Calculated properties

PBEsol+DMFT run on NiGaP (space group F-43m, cubic), fixed NiAlP cell finished: maximum dynamically screened moment of a d shell in the paramagnetic state = 0.023 μ_B, maximum short-time (τ = 0) d-shell moment = 0.971 μ_B, m*/m_band = 1.097
PET-OMat-S (machine-learned potential) run on Li2CrOF5 (space group Cm, monoclinic) (remark: without LO-TO splitting) finished: highest Γ-point phonon frequency = 963 cm⁻¹
GW (G0W0 from r2SCAN) run on SrCaI4 (space group Cmmm) finished: theoretical band gap = 6.17 eV
WC run on TiGe (space group P4/mmm, tetragonal) finished: theoretical band gap = 0.00 eV
HSE06 run on Rb4I3BrF4 (space group Amm2, orthorhombic) finished: V/N = 30.6 Å³ per atom
PBEsol run on Zr2CSn (space group R-3m), on the lattice of Ti2CSn finished: N(E) within ~0.2 eV of E_F = 0.365 states/eV per atom, mean magnitude of the group velocity on the Fermi surface = 5.299 10⁵ m/s, unscreened plasma energy averaged over polarisation directions = 4.956 eV, ħω_p,ab = 5.273 eV, intraband plasma energy for polarisation parallel to the c axis = 4.252 eV, bulk resistivity × MFP, directional mean = 13.69 10⁻¹⁶ Ω m²
r²SCAN run on NbCoPb (space group F-43m), on the lattice of NbIrPb (remark: without LO-TO splitting) finished: highest Γ-point phonon frequency = 181 cm⁻¹
r2SCAN+D3(BJ)-ATM run on LiZnPO4 (space group I-4), +1% uniaxial strain along [100] finished: theoretical band gap = 4.91 eV